Simulation summary

DFT (r2SCAN) predicts that the V_O + 2F defect close to the Si₄O₅N₂/Si(001) interface (z = 4.7 Å into amorphous Si₄O₅N₂, with z = 0 at interface 1) (remark: one site in one model; the defect moves or rebonds away from this site; its rebonding leaves an atom further out short of a bond; its depth differs with its charge; not checked against measurements) has a binding energy (positive if bound) relative to 2 separate atoms of interstitial F 4.7 Å into the amorphous Si4O5N2 (Fermi level at the VBM of Si) of 5.75 eV.